Simulation summary

a shorted capacitor of polar (Pca21) Hf0.5Zr0.5O2 (111) between Pt(111) electrodes, 6 cation planes thick, ordered alloy, fcc Pt strained to fit the film, abrupt single-domain model, polarization counted from cubic fluorite, with Si in place of all the outermost cations at its top interface
functional: PBEsol on r2SCAN+rVV10 geometries
remark: not checked against measurements; an electrode reconstructed; an energy is sensitive to the k-mesh
energy asymmetry between the polar states, E(P_up) − E(P_down): 0.65 J/m^2